Simulation summary

Compound	Case	Theory	Remark	Result
SiGe (F-43m) with Al on 0.926% of the Si sites (2.2×10²⁰ cm⁻³)	ordered alloy, periodic array of neutral dopants, at the undoped r2SCAN lattice, no spin-orbit coupling	TASK on r²SCAN geometries	the same calculation in HSE06 missed its lab check	optical effective mass of the undoped host at the same hole concentration in the rigid-band approximation 0.264 m₀; unscreened plasma energy of the undoped host in the rigid-band approximation at the same hole concentration 1.07 eV
In-substituted Si3Ge (P-4m2, 0.694% of Si atoms replaced, dopant density 2.5×10²⁰ cm⁻³)	ordered alloy, periodic array of neutral dopants, site beside 2 Si and 2 Ge, at the undoped r2SCAN lattice, site symmetry mm2, no spin-orbit coupling	DFT-r2SCAN	the same calculation in HSE06 missed its lab check; another form is close in energy, and other methods may prefer it	optical effective mass of the undoped host at the same hole concentration in the rigid-band approximation 0.317 m₀; unscreened plasma energy of the undoped host in the rigid-band approximation at the same hole concentration 1.05 eV
3C-SiC:N (F-43m, 1.56% of C sites, [N] = 7.6×10²⁰ cm⁻³)	periodic neutral impurities, r2SCAN lattice of the undoped host, spin-orbit coupling neglected	TASK on r²SCAN geometries	the same calculation in HSE06 missed its lab check	Drude effective mass of the dopant-free host with as many conduction electrons, modelled with rigid bands 0.322 m₀; unscreened free-carrier plasma energy from rigid filling of the undoped host's conduction bands to the same electron concentration 1.80 eV
4H polytype of SiC (P6₃mc) in which phosphorus occupies 1.56% of the carbon sites (7.6×10²⁰ dopants per cm³)	neutral dopant in a periodic supercell, hexagonal site with 4 Si neighbors, undoped r2SCAN lattice parameters, 3m site symmetry, without SOC	DFT-r2SCAN	the same calculation in HSE06 missed its lab check; another form is close in energy, and other methods may prefer it	Drude effective mass of the dopant-free host with as many conduction electrons, modelled with rigid bands 0.420 m₀; unscreened free-carrier plasma energy from rigid filling of the undoped host's conduction bands to the same electron concentration 1.57 eV
boron-doped silicon (Fd-3m) with a substitutional dopant concentration of 9.2×10²⁰ cm⁻³ (1.85 at.%)	periodic neutral impurities, r2SCAN lattice of the undoped host, spin-orbit coupling neglected	TASK on r²SCAN geometries	the same calculation in HSE06 missed its lab check	optical effective mass of the undoped host at the same hole concentration in the rigid-band approximation 0.338 m₀; unscreened plasma energy of the undoped host in the rigid-band approximation at the same hole concentration 1.93 eV
boron-doped silicon (Fd-3m) with a substitutional dopant concentration of 7.7×10²⁰ cm⁻³ (1.56 at.%)	periodic neutral impurities, r2SCAN lattice of the undoped host, spin-orbit coupling neglected	TASK on r²SCAN geometries	the same calculation in HSE06 missed its lab check	optical effective mass of the undoped host at the same hole concentration in the rigid-band approximation 0.332 m₀; unscreened plasma energy of the undoped host in the rigid-band approximation at the same hole concentration 1.79 eV
SiGe (F-43m) with Bi on 6.25% of the Si sites (1.5×10²¹ cm⁻³)	ordered alloy, periodic array of neutral dopants, at the undoped r2SCAN lattice, no spin-orbit coupling	LAK on r²SCAN geometries	the same calculation in HSE06 missed its lab check	Drude effective mass of the dopant-free host with as many conduction electrons, modelled with rigid bands 0.406 m₀; unscreened free-carrier plasma energy from rigid filling of the undoped host's conduction bands to the same electron concentration 2.23 eV
SiGe (space group F-43m) doped with 8.7×10²⁰ cm⁻³ In occupying 3.7% of the Ge sublattice	periodically doped ordered alloy, neutral impurities, r2SCAN cell parameters from before doping, excluding SOC	TASK on r²SCAN geometries	the same calculation in HSE06 missed its lab check	optical effective mass of the undoped host at the same hole concentration in the rigid-band approximation 0.301 m₀; unscreened plasma energy of the undoped host in the rigid-band approximation at the same hole concentration 1.99 eV
Bi-substituted Si3Ge (P-4m2, 0.694% of Si atoms replaced, dopant density 2.5×10²⁰ cm⁻³)	ordered alloy, periodic array of neutral dopants, site beside 2 Si and 2 Ge, at the undoped r2SCAN lattice, site symmetry mm2, no spin-orbit coupling	DFT-r2SCAN	the same calculation in HSE06 missed its lab check; another form is close in energy, and other methods may prefer it	Drude effective mass of the dopant-free host with as many conduction electrons, modelled with rigid bands 0.435 m₀; unscreened free-carrier plasma energy from rigid filling of the undoped host's conduction bands to the same electron concentration 0.892 eV
Te-substituted Si3Ge (P-4m2, 4.17% of the Si sublattice, dopant concentration 1.5×10²¹ cm⁻³)	ordered alloy, periodic array of neutral dopants, site beside 2 Si and 2 Ge, at the undoped r2SCAN lattice, site symmetry mm2, no spin-orbit coupling	HSE06 on r²SCAN geometries	this method missed its lab check; another form is close in energy, and other methods may prefer it	Drude effective mass of the dopant-free host with as many conduction electrons, modelled with rigid bands 0.434 m₀; unscreened free-carrier plasma energy from rigid filling of the undoped host's conduction bands to the same electron concentration 3.10 eV
nitrogen-doped 4H-SiC (P6_3mc) containing 1.0×10²¹ cm⁻³ of substitutional N_C (2.08% of that sublattice)	neutral dopant in a periodic supercell, quasi-cubic site with 4 Si neighbors, undoped r2SCAN lattice parameters, 3m site symmetry, without SOC	HSE06 on r²SCAN geometries	this method missed its lab check; another form is close in energy, and other methods may prefer it	Drude effective mass of the dopant-free host with as many conduction electrons, modelled with rigid bands 0.421 m₀; unscreened free-carrier plasma energy from rigid filling of the undoped host's conduction bands to the same electron concentration 1.82 eV
Nb-doped 2H-WSe2 (P63/mmc) with 4.17% of W sites substituted (6.7×10²⁰ cm⁻³)	layered bulk, neutral dopants in a periodic supercell, undoped r2SCAN+rVV10 lattice parameters, without SOC	LAK on r²SCAN+rVV10 geometries	the same calculation in HSE06 missed its lab check; the sampled k-points may miss some valleys	hole optical effective mass (undoped host, same hole concentration, jellium background) 0.830 m₀; unscreened plasma energy of the pristine host with as many holes and a uniform compensating background charge 1.06 eV
Ta-doped 2H-WSe2 (P63/mmc) with 3.12% of W sites substituted (5.0×10²⁰ cm⁻³)	layered bulk, neutral dopants in a periodic supercell, undoped r2SCAN+rVV10 lattice parameters, without SOC	LAK on r²SCAN+rVV10 geometries	the same calculation in HSE06 missed its lab check; the sampled k-points may miss some valleys	hole optical effective mass (undoped host, same hole concentration, jellium background) 0.838 m₀; unscreened plasma energy of the pristine host with as many holes and a uniform compensating background charge 0.910 eV
4H polytype of SiC (P6₃mc) in which arsenic occupies 1.56% of the silicon sites (7.6×10²⁰ dopants per cm³)	neutral dopant in a periodic supercell, quasi-cubic site with 4 C neighbors, undoped r2SCAN lattice parameters, 3m site symmetry, without SOC	TASK on r²SCAN geometries	the same calculation in HSE06 missed its lab check; another form is close in energy, and other methods may prefer it	Drude effective mass of the dopant-free host with as many conduction electrons, modelled with rigid bands 0.407 m₀; unscreened free-carrier plasma energy from rigid filling of the undoped host's conduction bands to the same electron concentration 1.60 eV
heavily arsenic-doped 3C-SiC (F-43m, doping concentration 3.0×10²¹ cm⁻³, 6.25% Si-site substitution)	periodic neutral impurities, r2SCAN lattice of the undoped host, spin-orbit coupling neglected	TASK on r²SCAN geometries	the same calculation in HSE06 missed its lab check	Drude effective mass of the dopant-free host with as many conduction electrons, modelled with rigid bands 0.385 m₀; unscreened free-carrier plasma energy from rigid filling of the undoped host's conduction bands to the same electron concentration 3.29 eV
Si (Fd-3m) with As on 3.12% of the Si sites (1.5×10²¹ cm⁻³)	periodic array of neutral dopants, at the undoped r2SCAN lattice, no spin-orbit coupling	HSE06 on r²SCAN geometries	this method missed its lab check	Drude effective mass of the dopant-free host with as many conduction electrons, modelled with rigid bands 0.359 m₀; unscreened free-carrier plasma energy from rigid filling of the undoped host's conduction bands to the same electron concentration 2.44 eV